Simulation summary

crystal & symmetry & theory & formation energy [eV per atom] \\
\hline
monoclinic Ca$_2$Sn$_3$Al & Cm & BEEF-vdW & -0.36 \\